Calculated properties

| Formula | Symmetry | Case | Method | Ionization energy [eV] |
|---|---|---|---|---|
| Mg2Zn3Se4Te | R3m | (11-20) surface, 6.2 Å film | WC | 5.6 |
| BaMoF6 | - | (11-20)-cut slab, about 11 Å thick (on the ordered crystal's own axes), with Cl for the outermost F | HISS | 8.1 |
| monoclinic CdGePAs (010) | #9 | 4.1 Å film | HSE06 | 5.9 |
| ScBr3 | - | sheet | MS-PBEl | 7.5 |
| fluorite-type HgF2 (110) | - | 9.8 Å film | PBEsol | 7.3 |
| monoclinic BaSr4O5 (010) | #12 | 7.3 Å film | r2SCAN | 3.1 |
| orthorhombic AuGaSe2 (010) | #33 | 8.5 Å film | r2SCAN | 5.9 |
| trigonal CsHgBiF6 (11-20) | #149 | 9.4 Å film | HSE06 | 7.3 |
| FrCuO2 | Cmcm | (100) surface, 11.0 Å film | r2SCAN+D4 | 3.6 |
| monoclinic Al2Te5 | #12 | 2D form, 1 layer | r2SCAN+D3(BJ) | 5.1 |
| 12H polytype of CdI2 | #164 | 2D form, 3 layers | r2SCAN+D4 | 6.7 |
| RbRuF6 | - | (11-20)-cut slab, about 8 Å thick | HISS | 11.2 |